Simulation summary

Mo2Rh (space group Fd-3m) / r2SCAN meta-GGA / electronic DOS in a window of about ±0.2 eV centered on the Fermi energy 0.598 states/eV per atom
BeMg₃S₂Te₂ (space group R3m) / SCAN (remark: doubtful: it includes the strain energy of another functional's geometry) / formation energy from the elements -1.1 eV atom⁻¹
FePdPt2 (space group P4/mmm), +1.5% uniaxial strain along [110], other dimensions held / EAM (force field) / ΔE vs. the undeformed cell 3.502 meV per atom / σ (uniaxial, tension positive) 5.306 GPa
GaMg₂Ge (space group R3m) / r2SCAN+SOC / calculated bandgap 0.0 eV
NaLuO₂ (space group P6₃/mmc), uniaxial strain ε = -2% along [11̄00] / r2SCAN meta-GGA / lowest optical phonon frequency at Γ (imaginary shown as negative) 33.01 cm^-1 / ⟨ε∞⟩ 3.421 / static refractive index n(0) averaged over directions 1.850
CuGeSb (space group P2₁3) / r2SCAN meta-GGA / calculated bandgap 0.0 eV
V3Zn4 (space group P6/mmm) / r2SCAN meta-GGA / mean atomic volume 14 A^3/atom
Mg2Al2S3Te2 (space group P-3m1) / optB86b-vdW / calculated direct gap Eg,dir 2.680 eV
NiAs-type scandium monotelluride / r2SCAN meta-GGA / lowest optical phonon frequency at Γ (imaginary shown as negative) 119.3 cm^-1
K₂HfH₆ (space group P6̄2m) / BLYP / bulk modulus B0 35 GPa
ZrS2 (space group P63mc), -3% biaxial strain in the (0001) plane / BEEF-vdW / lowest optical phonon frequency at Γ (imaginary shown as negative) 15.29 cm^-1
SrAcInO₄ (space group I4mm) / HSE06 hybrid DFT / calculated direct gap Eg,dir 4.917 eV